{"compound": "reaction MoH2(EtCp)2(g) + 9 CH3OH(g) → Mo(s) + 9 CO(g) + 14 CH4(g)", "method": "rev-vdW-DF2", "remark": "this method missed its lab check, putting depositions too far uphill", "E_elec(products) − E_elec(reactants) [eV]": 0.23, "ΔG_rxn (200 °C, each gas at 1 bar) [eV]": -9.75, "ΔG_rxn (300 °C, each gas at 1 bar) [eV]": -11.56, "ΔG_rxn (400 °C, each gas at 1 bar) [eV]": -13.35}